Computed values

## Al3Se4 (space group R-3m, No. 166)
r²SCAN+rVV10 results
mean atomic volume: 21 A^3/atom